DFT results

Formula & Case & Functional & Remark & ¹⁷O NMR quadrupolar coupling parameter C_Q [MHz] \\
\hline
amorphous In-Ga-Zn-O (In:Ga:Zn = 2:1:2) & O atom (bonded to 1 In, 1 Ga and 1 Zn; to 2 In, 1 Ga and 1 Zn without the defect; 2.43 Å from the defect) at an O vacancy (charge 0; the missing O was bonded to 2 In and 1 Zn; nearest metals In at 1.9 Å, Zn at 2.3 Å, Zn at 2.6 Å, In at 2.7 Å and Zn at 3.2 Å) & HSE06 on r2SCAN geometries & such values missed their lab check; a learned potential made the glass; it may ionize in a larger cell & 4.47 \\
amorphous In-Zn oxide (In:Zn = 5:1) & O atom (bonded to 3 In and 1 Zn; 3.11 Å from the defect) at an O vacancy (charge +2; the missing O was bonded to 3 In; nearest metals In at 2.5 Å, In at 2.6 Å, In at 2.6 Å, In at 3.4 Å and In at 3.4 Å) & HSE06 on r2SCAN geometries & such values missed their lab check; a learned potential made the glass & 3.37 \\
amorphous In-Ga oxide (In:Ga = 1:2) & O atom (bonded to 3 Ga; 2.88 Å from the defect) at an O vacancy (charge +2; the missing O was bonded to 1 In and 2 Ga; nearest metals Ga at 2.1 Å, In at 2.1 Å, Ga at 2.2 Å, Ga at 2.6 Å and Ga at 3.4 Å) & LAK on r2SCAN geometries & such values missed their lab check; a learned potential made the glass & 4.09 \\
amorphous indium gallium oxide with an atomic In:Ga ratio of 1:1 & O atom (bonded to 1 In and 2 Ga at 1.83 to 2.17 Å), defect-free, melt-quenched sample 6 & LAK on r2SCAN geometries & such values missed their lab check; a learned potential made the glass & 3.39 \\